Q: What does r2SCAN give for a Zn atom (bonded to 4 O; 3.55 Å from the defect) at an O vacancy holding two H (charge +2; as one H on metal and a hydroxyl; the missing O was bonded to 2 In and 1 Ga; nearest metals Ga at 1.8 Å, In at 2.4 Å, Zn at 2.9 Å, In at 3.0 Å and In at 3.7 Å) in amorphous InGaZnO4 (cooled at 270 K/ps) (remark: such values missed their lab check; a learned potential made the glass)?
A: The quadrupole coupling C_Q of ⁶⁷Zn is 28.5 MHz and the field-gradient asymmetry η is 0.52.